First-principles data

With MS0, we obtain for the (100) surface of Sr2Ti2As2OF2 (I4/mmm) (8.0 Å film) an E<sub>vac</sub> − E<sub>VBM</sub> of 2.6 eV.